Simulation summary

orthorhombic CrHf2N3 [Immm] by WC -> magnetic moment 0.38 μB per atom